a freestanding (110)-oriented tetragonal HfO2 (P42/nmc) thin film with a thickness of 6 cation layers (indexed with a = 3.6 Å, b = 3.6 Å, c = 5.2 Å, O adatoms in a peroxo configuration, 1 per 26 Å² cell on each face) was studied in HSE06 on r²SCAN+rVV10 geometries (remark: not checked against measurements), where its E(parent bulk) − E(monoclinic P21/c bulk) equals 154.7 meV per cation. Within r²SCAN+rVV10, a freestanding (110)-oriented tetragonal Hf0.5Zr0.5O2 (P42/nmc) thin film with a thickness of 6 cation layers (Miller indices referred to a 3.6 × 3.6 × 5.2 Å cell, alternating Hf and Zr planes, 2 H2O adsorbed per 26 Å² cell on each surface) (remark: not checked against measurements) is found to have an E(parent bulk) − E(monoclinic P21/c bulk) of 94.9 meV per cation. Within r²SCAN+rVV10, a free-standing (001) film of 7 cation layers cut from polar orthorhombic (Pca21) ZrO2 (polar axis c, bare, faces named by its polarization as cut) (remark: not checked against measurements) is found to have an E(parent bulk) − E(monoclinic P21/c bulk) of 34.8 meV per cation.